First-principles data

DFT-PBEsol gives Sn2GeSiO8 (Pmmm, No. 47) a directional harmonic mean hole mass ⟨1/m_h*⟩⁻¹ of 1.643 m₀.